DFT results

When the complex formed by a substitutional Si impurity at the In site and an In vacancy defect in CuAu-type InGaAs₂ (an ordered alloy, in its lowest form at each charge) is calculated with DFT-HSE06 (remark: not checked against measurements), the (-1/-2) charge transition level above the VBM at -1.5% hydrostatic volume change is 0.473 eV, the (-1/-2) charge transition level above the VBM at +1.5% hydrostatic volume change is 0.462 eV, the ε(-1/-2) − E_VBM at -2% biaxial (001) strain is 0.498 eV, the ε(-1/-2) − E_VBM at +2% biaxial (001) strain is 0.420 eV, the thermodynamic transition level (-1/-2) relative to the valence band maximum, uniaxial stress along [100] (tetragonal axes) giving -1% strain, energetically preferred orientation is 0.477 eV and the thermodynamic transition level (-1/-2) relative to the valence band maximum, uniaxial stress along [100] (tetragonal axes) giving +1% strain, energetically preferred orientation is 0.466 eV. We ran rev-vdW-DF2 on Ti(N(CH₃)₂)2Cl₂* → Ti(N(CH₃)₂)Cl₂* + N(CH₃)₂* on Si/Ti-terminated Ti₅Si₃(0001) (remark: this method missed its lab check; the program warned about an electronic state; the barrier may be far too high, as the path may not begin at the reactant's lowest pose; it probably has a faster way to split) and found that its Ea from the adsorbed reactant is 0.53 eV and its transition-state energy referenced to the vapour-phase reactant is -2.86 eV. When the gas-phase ligand-exchange reaction RhH₂Cl + SiH₄ → RhH₃ + SiH₃Cl is calculated with PW6B95-D3(BJ)//ωB97X-D3(BJ) (remark: not checked against measurements), the ΔrH(298 K) is -46.6 kJ mol⁻¹. We ran HSE06 on r2SCAN geometries on a Ga atom (bonded to 5 O; 3.81 Å from the defect) at an O vacancy with one H 2.2 Å away (charge -1; as H on metal; the missing O was bonded to 4 In; the metals nearest to the vacant site are In at 1.8 Å, In at 2.0 Å, In at 2.4 Å, In at 2.6 Å and In at 3.7 Å) in amorphous oxide with a metal composition of In:Ga:Zn = 3:1:1 (remark: such values missed their lab check; a learned potential made the glass; it may ionize in a larger cell; metals trap two of the electrons, and in HSE06 such forms are almost never as stable as charge +1) and found that its ⁷¹Ga quadrupole coupling C_Q (eQV_zz/h) is -16.8 MHz. When vacancy-mediated C diffusion on the N sublattice in θ-tantalum mononitride (space group #187) (path: the lowest for long-range travel within one plane) is calculated with DFT-PBEsol (remark: a rival form or path lies close; a doubtful electronic state; not checked against measurements), the lowest principal component of the activation elastic dipole tensor, transition state minus the orientation average of the ground state (positive if the crystal expands) is -4.6 eV, the intermediate principal component of the activation elastic dipole, saddle point minus orientation-averaged ground state (positive if it expands the crystal) is 2.3 eV and the highest principal value of the activation elastic dipole tensor (saddle point minus orientation-averaged ground state, positive for expansion) is 14.3 eV. We ran PBEsol ΔSCF on r2SCAN+rVV10 geometries on a C atom (in a molecule with no bond to the surface; bonded to H and 2 C; one of 5 alike) of intact adsorbed aniline on Ru(0001), with a full layer of H in fcc hollows (coverage 0.99 per nm²) (remark: not checked against measurements) and found that its core-level C 1s binding-energy shift (relative to C bonded to H and 2 C in gaseous aniline, a mean over 5 such atoms, after adding the adsorbate-free surface's work function) is -1.07 eV. We ran r2SCAN+rVV10 on r2SCAN geometries on an extra W atom in amorphous HfAl2O5 (charge +4, Fermi level at mid-gap, mean over cells' lowest sites) (remark: not checked against measurements; a learned potential made the glass) and found that its solution energy with respect to elemental bulk W is 2.35 eV and its solution energy relative to a free tungsten atom is -6.00 eV. When V_O near the interfaces of SiO₂ on polar-terminated Al₀.₂₅Ga₀.₇₅N (1.4 Å into the amorphous SiO2 from interface 2, the N face, (000-1), of Al0.25Ga0.75N against SiO2, at a site bonded to 2 Si) is calculated with HISS (remark: one site in one model; not converged with the cell's size; the same calculation in HSE06 missed its lab check), the effective correlation energy U (negative for negative-U behavior), charge state +1 is -1.21 eV. When a surface O atom (bonded to H and Si, and to La of the adsorbate; 0.2 Å below the adsorbate-free surface's top heavy atom) beside the adsorbed product of the step O-La(C5H5)2* + O3 → O-La(C5H5)(C5H5O3)* (earlier: LaCp3 binds at O-H and loses Cp as CpH) on silanol-terminated SiO₂ (α-cristobalite, (101) face) with 4.9 single ≡Si–OH sites per nm² (coverage 0.61 per nm²) is calculated with HSE06 ΔSCF on r2SCAN+rVV10 geometries (remark: its lab check passed, but had no case like this; the product may have lower forms), the binding energy Eb of the oxygen 1s level with respect to the vacuum level of the surface without adsorbates (calibrated to one measured line) is 537.93 eV and the XPS chemical shift of O 1s from the substrate component is -0.02 eV. We ran DFT-HSE06 on Mg on Al's site next to a vacancy of N in wurtzite AlN (space group P63mc) (charge -1, spin 1/2, about Cs symmetry, nucleus: Al with 3 N at 1.90 Å, with the most spin) (remark: the sign means little, as η is near 1) and found that its ²⁷Al CQ is 3.09 MHz and its asymmetry parameter η is 0.91. We ran DFT-r2SCAN on an In atom (bonded to 5 O; to 6 O without the defect; 3.42 Å from the defect) at an O vacancy (charge +2; the missing O was bonded to 3 In; nearest metals In at 2.1 Å, In at 2.5 Å, In at 2.8 Å, Zn at 3.0 Å and Zn at 3.3 Å) in amorphous In-Zn mixed oxide with a molar In-to-Zn ratio of 2:1 (remark: such values missed their lab check, which had only other elements; a learned potential made the glass; includes a lasting rearrangement of the glass) and found that its C_Q(¹¹⁵In) is 203 MHz and its electric field gradient asymmetry parameter is 0.30. When CH₃CH₂NHCH₃ on Co/Si-terminated CoSi₂(110) is calculated with RPBE//rev-vdW-DF2 (remark: the same calculation in rev-vdW-DF2 missed its lab check), the ΔE_ads (negative for stable adsorption) is -0.43 eV and the formation energy w.r.t. CH₄(g) + NH₃(g) + H₂(g) is 2.47 eV. We ran PBE0-D3(BJ)//ωB97X-D3(BJ) on the reaction of Ta(NH₂)Cl₄ with NH₃ to form Ta(NH₂)₂Cl₃ and HCl in the gas phase (remark: the same calculation in ωB97M-V missed its lab check on activation energies; the saddle lies below the separated products) and found that its enthalpy barrier at 298 K with respect to the free reactants on the singlet potential energy surface is 41.8 kJ mol⁻¹. When an O atom (bonded to 3 In and 1 Zn; 3.25 Å from the defect) at an O vacancy with one H 2.7 Å away (charge -1; as H on metal; the missing O was bonded to 2 In and 2 Zn; the metals nearest to the vacant site are In at 1.7 Å, Zn at 1.9 Å, In at 2.0 Å, Zn at 2.7 Å and Ga at 3.6 Å) in amorphous oxide with a metal composition of In:Ga:Zn = 5:1:6 is calculated with DFT-r2SCAN (remark: such values missed their lab check; a learned potential made the glass; it may ionize in a larger cell; metals trap two of the electrons, and in HSE06 such forms are almost never as stable as charge +1), the C_Q (e²qQ/h) of ¹⁷O is -1.58 MHz and the electric field gradient asymmetry parameter is 0.29. We ran PBE0-D3(BJ) on r2SCAN+rVV10 geometries on one Xe atom in amorphous phase of GeSe₂ (at one cell's lowest site, centred 3.58 Å from the nearest atom of the undisturbed glass, closest contact Xe to Se 3.75 Å) (remark: not checked against measurements; a learned potential made the glass) and found that its gas insertion energy E_ins (w.r.t. the free gas, negative for binding) is -0.40 eV. When the reaction Si-OH + CH3OH → Si-OCH3 + H2O of one molecule with one Si-OH bond in amorphous SiO₂ containing one OH for every six silicon atoms (simulated as Si₃₆O₇₅H₆) (at one 1.61 Å bond picked as typical, with the attacked Si bonded to 4 O, and the leaving O to 1 H and 1 Si at an angle of 127° to the bond, with the molecule beside it, before it reacts) is calculated with r2SCAN+rVV10 (remark: the glass is a bond-switching model), the interatomic distance from the attacked Si center to the leaving-group O is 1.61 angstrom, the Si···O separation of the attacked centre and the guest molecule's O is 3.57 angstrom, the separation of the migrating hydrogen from the molecule-derived oxygen is 0.97 angstrom and the distance between the leaving O and the transferred H is 3.98 angstrom. When an ordered monolayer of the phosphonic acid C6H2F5O3P (R-PO(OH)2 → RPO3H* + ½ H2, R = pentafluorophenyl) on bare Ir(111) is calculated with optB88-vdW on rev-vdW-DF2 geometries (remark: this kind of calculation missed its lab check), the packing density with the lowest energy per molecule among 2.62, 3.14 and 3.93 is 3.93 molecules/nm². We ran DFT-r2SCAN on an O atom (bonded to 4 In; to 3 In without the defect; 3.58 Å from the defect) at interstitial H (charge +1; as a hydroxyl; nearest metals Zn at 2.5 Å, In at 2.7 Å, Zn at 2.7 Å, In at 2.8 Å and Ga at 3.1 Å) in amorphous oxide with a metal composition of In:Ga:Zn = 2:3:1 (remark: such values missed their lab check; a learned potential made the glass; includes a lasting rearrangement of the glass) and found that its C_Q (e²qQ/h) of ¹⁷O is 3.42 MHz and its electric field gradient asymmetry parameter is 0.61. We ran r2SCAN+rVV10 on the reaction BH3(g) → BH2* + H* (dissociative adsorption) at the two atoms of one dimer (bare Si and bare Si) on otherwise H-covered Si(001) with a (2×1) reconstruction (2.36 nm² cell) (remark: this method missed its lab check on barriers; a higher saddle may lie on the way; the saddle covers only a later part of the step; the saddle covers only part of the step) and found that its backward reaction barrier is 0.05 eV. When Mn on Ga's site next to O on N's site in wurtzite GaN (space group P63mc) (charge +1, spin 2, about Cs symmetry, nucleus: O with 3 Ga at 1.99 to 2.00 Å and 1 Mn at 2.15 Å, part of the defect, 2.15 Å from the atom with the most spin) is calculated with DFT-HSE06, the ¹⁷O A_iso is -12.1 MHz, the axial component of the ¹⁷O hyperfine tensor, (A∥ − A_iso)/2 is -1.84 MHz, the ¹⁷O quadrupole coupling constant is 2.36 MHz, the asymmetry parameter η is 0.07, the Voronoi spin population of the atom is 0.072 electrons and the PAW-sphere s spin population of the atom is 0.005 electrons. When Al on Y's site next to Zr on Y's site in cubic Y2O3 (space group Ia-3) (charge 0, spin 1/2, on the Y site with 6 O at a mean 2.28 Å and the Y site with 6 O at a mean 2.28 Å, about C1 symmetry, nucleus: Zr with 6 O at 2.01 to 2.23 Å, part of the defect, 6.01 Å from the atom with the most spin) is calculated with DFT-HSE06 (remark: hardly checked against measurements for such a metal; the isotropic part lacks core polarization), the axial hyperfine parameter b of ⁹¹Zr (defined by A∥ = a + 2b) is -0.03 MHz. We ran LAK with a full core hole on r2SCAN geometries on an O atom (neighbours Ga at 1.81 Å (which has 4 O), Ga at 1.83 Å (4 O), Zn at 2.08 Å (5 O); 2.68 Å from the defect) at an O vacancy (charge 0; the missing O was bonded to 3 Ga; nearest metals Ga at 1.6 Å, Ga at 1.7 Å, Ga at 2.3 Å, Ga at 3.2 Å and Ga at 3.3 Å) in amorphous Ga-Zn mixed oxide with a molar Ga-to-Zn ratio of 5:1 (1 eV broadening, energy scale calibrated to ZnO's measured peak) (remark: not checked against measurements; a learned potential made the glass; includes a lasting rearrangement of the glass) and found that its σ_peak (O K-edge absorption, 1st of 4 peaks) is 0.87 Mb, its σ_peak (O K-edge, 2nd of 4 peaks) is 0.68 Mb, its O K-edge absorption cross section at the 3rd of 4 peaks is 0.58 Mb and its O K-edge absorption cross section at the 4th of 4 peaks is 0.48 Mb. When pyridine adsorbed on hydroxylated α-Al2O3(0001), with 5.1 terminal OH and 5.1 bridging OH per nm² (coverage 0.73 per nm², intact) is calculated with r2SCAN+rVV10 (remark: not checked against measurements; a bond of the surface opens), the binding energy to the surface (negative if bound) is -1.43 eV. We ran rev-vdW-DF2 on adsorbed atomic I on Si-terminated Mo₃Si(110) precovered with 14.8 × 10¹⁴ F atoms/cm² (1.35 nm² cell) (remark: the surface itself rearranges; the layer has a lower arrangement that the search missed; may include a further rebuilding of the surface) and found that its adsorbate net charge from Bader charge analysis is -0.15 e, its work function change upon adsorption, ΔΦ is -0.26 eV and its highest harmonic wavenumber of the adsorbate is 124 cm⁻¹. When atomic H adsorbed on Si-terminated NbSi2(10-12) precovered with 9.8 H per nm² (1.53 nm² cell) is calculated with rev-vdW-DF2, the adsorbate net charge from Bader charge analysis is -0.59 e, the work function change upon adsorption, ΔΦ is -0.03 eV and the highest harmonic wavenumber of the adsorbate is 1493 cm⁻¹. When interstitial H near the interface of SiO2 on relaxed Si0.25Ge0.75(001) (0.6 Å into the Si0.25Ge0.75 from interface 2, bonded to 2 Si at charge +1, bonded to 1 Si at charge -1, Fermi level at the VBM of Si0.25Ge0.75, against H2 molecules) is calculated with HISS (remark: one site in one model; its rebonding leaves an atom further out short of a bond; not checked against measurements), the formation energy of the defect with charge q = 0 is 1.40 eV and the formation energy of the defect with charge q = -1 is 1.63 eV. When polar Pca2₁ ZrO₂ containing Na on 6.25% of cation sites together with compensating O-site vacancies on 4.69% of O sites (stress-free, one quasi-random Zr30Na2O61 cell) is calculated with r2SCAN+rVV10, the average transverse effective charge Z*T of Na is 1.15 e, the average transverse effective charge Z*T of Zr is 5.28 e and the average transverse effective charge Z*T of O is -2.64 e. When Co diffusion via vacancies in titanium disilicide (TiSi₂) (space group #70) (starting from Co on Si's site and a vacancy of Si, whose lowest pair has Co moved to Ti's site, axes a < b < c) is calculated with optB86b-vdW on r2SCAN geometries (remark: not checked against measurements; an upper bound; activation energies built on it missed their lab check), the diffusion barrier along [1-10] is 1.03 eV, the upper bound on the migration barrier for three-dimensional diffusion is 1.12 eV and the energy of the highest solute–vacancy exchange transition state above the lowest-energy solute–vacancy pair is 0.84 eV. When the ligand transfer F* + SiBr4 → Br* + SiFBr3, which hands Br to a top Zr atom (originally bonded to 6 F) on β-ZrF4(100) (1.54 nm² cell) is calculated with r2SCAN+rVV10, the net Bader charge on the reacting F atom at the saddle point is -0.85 e, the net Bader charge on the reacting Si atom at the saddle point is 2.71 e and the net Bader charge on the reacting Br atom at the saddle point is -0.57 e. We ran RPBE on interfacial Ag at coincident Ru(0001)/TaN(0001) (WC type, Ta-terminated) (one solute atom per 1.01 nm², matched at 16:13 surface cells, rotated by 13.9°, TaN strained by 2.2% and 2.2%) (remark: not checked against measurements; an idealized interface, with no sites tried inside the TaN) and found that its minimum segregation energy over all sites, relative to a substitutional site in bulk Ru (negative if bound) is -0.63 eV. We ran DFT-PBEsol on vacancy-mediated F diffusion on the N sublattice in B1 zirconium mononitride (path: the lowest for long-range travel) (remark: a rival form or path lies close; not checked against measurements) and found that its Em(ΔV/V0 = -1.5%, hydrostatic strain) is 2.746 eV, its Em(ΔV/V0 = +1.5%, hydrostatic strain) is 2.428 eV, its activation energy for migration in the most favorable orientation, (001) biaxial strain of -2% is 2.706 eV, its activation energy for migration in the most favorable orientation, (001) biaxial strain of +2% is 2.106 eV, its migration energy at -1% strain under uniaxial stress along [100], most favorable orientation is 2.606 eV and its migration energy at +1% strain under uniaxial stress along [100], most favorable orientation is 2.458 eV. When interstitial Al in cubic BAs (space group F-43m) (in the lowest form on its migration path) is calculated with DFT-HSE06 (remark: not checked against measurements), the isotropic elastic dipole in charge state +3 with the Fermi level at the VBM (positive for lattice expansion) is 15.0 eV.